Calculated properties

Crystal	Symmetry	Functional	Result
Ru2La2Si2C	C2/m, no. 12	PBEsol	shear modulus 52 GPa; modulus of elasticity 133 GPa
Ga5ZnSc2	Pbam, no. 55	r2SCAN	bulk modulus K 89 GPa